DFT results

barytocalcite Ba0.5Ca0.5CO3 was studied in r2SCAN meta-GGA, where its formation energy equals -2.44 eV per atom. Within r2SCAN meta-GGA, Ba3Bi2Pd2S [R-3m] is found to have a spin polarisation of the current, negative for the minority spin of 0.0 %, a lowest plasma frequency of any direction of 0.19 eV, a highest plasma frequency of any direction of 4.15 eV, a resistivity times mean free path of 29.9 10⁻¹⁶ Ω m², a resistivity times mean free path, along the best axis of 20.0 10⁻¹⁶ Ω m² and a root-mean-square Fermi velocity of 5.28 10⁵ m/s. CKNO5 [P1] was studied in r2SCAN meta-GGA, where its theoretical band gap equals 4.00 eV. Bi2LuO6Y [R3] was studied in r²SCAN+D4, where its formation energy equals -2.58 eV per atom.